First-principles data

orthorhombic NiCdZnO3 [Imm2, No. 44]; MACE-MPA-0 (machine-learned potential); softest optical mode frequency at q = 0 (negative if unstable): 56.86 cm-1
hexagonal Zn2InAlO5 [P63/mmc, No. 194], (0001)-plane biaxial strain: +1%; PBEsol; softest optical mode frequency at q = 0 (negative if unstable): 39.19 cm-1; average high-frequency dielectric constant: 4.272; orientationally averaged refractive index in the long-wavelength limit: 2.067; Δn (n_e − n_o): -0.038
2H-SnS2 [P-3m1], +3% biaxial strain in the (0001) plane, other dimensions held; PBE+D3(BJ); softest optical mode frequency at q = 0 (negative if unstable): 186.9 cm-1
HfSi5C3Ge3 [P3m1]; MACE-MPA-0 (machine-learned potential); softest optical mode frequency at q = 0 (negative if unstable): -43.60 cm-1